{"formula": "Zn2 cluster on W(110)", "case": "unreacted with the surface", "xc": "r2SCAN+rVV10", "remark": "this method missed its lab check", "energy of the heaped or upright form less the flat-lying form [eV]": 1.45}
{"formula": "Mo_2/α-cristobalite SiO₂(101), Cl coverage 4.9 per nm²", "case": "unreacted with the surface", "xc": "PBEsol", "remark": "the same calculation in r2SCAN+rVV10 missed its lab check; rests on an intact structure that is metastable against reacting with the surface", "energy of the heaped or upright form less the flat-lying form [eV]": 0.01}
{"formula": "a 2-atom Mo cluster on bare AlN(10-10)", "case": "unreacted with the surface", "xc": "HSE06+D3(BJ)//r2SCAN+rVV10", "remark": "the same calculation in r2SCAN+rVV10 missed its lab check", "energy of the heaped or upright form less the flat-lying form [eV]": 1.80}
{"formula": "Au_3 adsorbed on pristine β-Si₃N₄(0001)", "case": "unreacted with the surface", "xc": "r2SCAN+rVV10", "remark": "this method missed its lab check; the surface is metastable, as it has a lower form; the flat form isn't level", "energy of the heaped or upright form less the flat-lying form [eV]": 0.85}
{"formula": "adsorbed Pt 6-mer on O-modified Ru(0001) (2×2 adlayer, θ = 1/4, hcp threefold sites)", "case": "unreacted with the surface", "xc": "PBEsol", "remark": "the same calculation in r2SCAN+rVV10 missed its lab check; a larger cell may hold a lower, longer shape; rests on an intact structure that is metastable against reacting with the surface", "energy of the heaped or upright form less the flat-lying form [eV]": 0.61}
{"formula": "a 5-atom Cu cluster on bare Ge(100), with buckled dimers (p(2×2))", "case": "unreacted with the surface", "xc": "r2SCAN+rVV10", "remark": "this method missed its lab check; may include a change of the surface itself; an atom lies within the surface", "energy of the heaped or upright form less the flat-lying form [eV]": -0.23}
{"formula": "Au3 cluster on Cu(100)", "case": "unreacted with the surface", "xc": "RPBE", "remark": "the same calculation in r2SCAN+rVV10 missed its lab check", "energy of the heaped or upright form less the flat-lying form [eV]": 0.82}
{"formula": "6-atom Bi cluster adsorbed on H-passivated Si(100)-2×1, one H bonded to every dimer atom", "case": "unreacted with the surface", "xc": "HSE06+D3(BJ)//r2SCAN+rVV10", "remark": "the same calculation in r2SCAN+rVV10 missed its lab check; the flat form isn't level", "energy of the heaped or upright form less the flat-lying form [eV]": -2.24}
{"formula": "Cu_2 cluster on a 1T-PtSe₂ monolayer", "case": "unreacted with the surface", "xc": "rev-vdW-DF2", "remark": "the same calculation in r2SCAN+rVV10 missed its lab check", "energy of the heaped or upright form less the flat-lying form [eV]": 0.29}
{"formula": "Ni_3/hydroxylated α-Al₂O₃(0001) with 15.3 μ-OH per nm²", "case": "unreacted with the surface", "xc": "r2SCAN+rVV10", "remark": "this method missed its lab check; the flat form isn't level", "energy of the heaped or upright form less the flat-lying form [eV]": -0.14}
{"formula": "adsorbed rhodium cluster of 4 atoms on clean MgO(100)", "case": "unreacted with the surface", "xc": "r2SCAN+rVV10", "remark": "this method missed its lab check", "energy of the heaped or upright form less the flat-lying form [eV]": -0.31}
{"formula": "adsorbed antimony cluster of 3 atoms on clean GaN(10-10)", "case": "unreacted with the surface", "xc": "rev-vdW-DF2", "remark": "the same calculation in r2SCAN+rVV10 missed its lab check", "energy of the heaped or upright form less the flat-lying form [eV]": 1.28}
{"formula": "3-atom Rh nucleus on a substrate-free MoS₂ monolayer with one S vacancy for every 16 top S sites", "case": "unreacted with the surface", "xc": "r2SCAN+rVV10", "remark": "this method missed its lab check", "energy of the heaped or upright form less the flat-lying form [eV]": 1.86}
{"formula": "Co_2 cluster on a 1T-HfS₂ monolayer", "case": "unreacted with the surface", "xc": "PBEsol", "remark": "the same calculation in r2SCAN+rVV10 missed its lab check; rests on an intact structure that is metastable against reacting with the surface", "energy of the heaped or upright form less the flat-lying form [eV]": 2.07}
{"formula": "Ni4 cluster on Ti(0001)", "case": "unreacted with the surface", "xc": "PBEsol", "remark": "the same calculation in r2SCAN+rVV10 missed its lab check; the program warned about an electronic state; the slab's magnetism may be an artefact", "energy of the heaped or upright form less the flat-lying form [eV]": 2.45}
{"formula": "monolayer MoSe₂ with an adsorbed Ni_2 cluster", "case": "unreacted with the surface", "xc": "HSE06+D3(BJ)//r2SCAN+rVV10", "remark": "the same calculation in r2SCAN+rVV10 missed its lab check; rests on an intact structure that is metastable against reacting with the surface", "energy of the heaped or upright form less the flat-lying form [eV]": 0.32}
{"formula": "a 5-atom Au cluster on bare GaAs(110)", "case": "unreacted with the surface", "xc": "r2SCAN+rVV10", "remark": "this method missed its lab check; may include a change of the surface itself; a larger cell may hold a lower, longer shape; the flat form isn't level", "energy of the heaped or upright form less the flat-lying form [eV]": 0.46}
{"formula": "Au_6/θ-TaN(0001) with 1 ML NH occupying the next N sites", "case": "unreacted with the surface", "xc": "r2SCAN+rVV10", "remark": "this method missed its lab check; a larger cell may hold a lower, longer shape; the program warned about an electronic state; the slab's magnetism may be an artefact; an idealized termination", "energy of the heaped or upright form less the flat-lying form [eV]": 0.03}
{"formula": "a 3-atom Mo cluster on bare monoclinic HfO2(-111)", "case": "unreacted with the surface", "xc": "PBEsol", "remark": "the same calculation in r2SCAN+rVV10 missed its lab check; a much lower form may have been missed; the flat form isn't level", "energy of the heaped or upright form less the flat-lying form [eV]": 1.44}
{"formula": "a 2-atom Mo cluster on monolayer WS2", "case": "unreacted with the surface", "xc": "r2SCAN+rVV10", "remark": "this method missed its lab check", "energy of the heaped or upright form less the flat-lying form [eV]": 0.17}
{"formula": "monolayer MoTe₂ with an adsorbed W_4 cluster", "case": "unreacted with the surface", "xc": "HSE06+D3(BJ)//r2SCAN+rVV10", "remark": "the same calculation in r2SCAN+rVV10 missed its lab check; rests on an intact structure that is metastable against reacting with the surface", "energy of the heaped or upright form less the flat-lying form [eV]": -0.82}
{"formula": "monolayer WSe₂ with an adsorbed Pd_5 cluster", "case": "unreacted with the surface", "xc": "r2SCAN+rVV10", "remark": "this method missed its lab check", "energy of the heaped or upright form less the flat-lying form [eV]": -0.35}
{"formula": "clean W-terminated WC(0001) surface with an adsorbed Rh_5 cluster", "case": "unreacted with the surface", "xc": "PBEsol", "remark": "the same calculation in r2SCAN+rVV10 missed its lab check; a larger cell may hold a lower, longer shape", "energy of the heaped or upright form less the flat-lying form [eV]": 2.70}
{"formula": "6-atom Bi cluster on a single sheet of h-BN", "case": "unreacted with the surface", "xc": "HSE06+D3(BJ)//r2SCAN+rVV10", "remark": "the same calculation in r2SCAN+rVV10 missed its lab check; the flat form may be barely stable, or a saddle", "energy of the heaped or upright form less the flat-lying form [eV]": -2.14}